First-principles data

[rev-vdW-DF2] Ru(PF₃)₅ adsorbed on the Ru(0001) surface precovered with 7.5 × 10^14 H atoms/cm², simulation cell of 1.59 nm² in the surface plane: total net Bader charge summed over the adsorbate atoms = -0.09 e, adsorption-induced work function change = -0.13 eV, highest harmonic vibrational frequency of the adsorbate = 908 cm⁻¹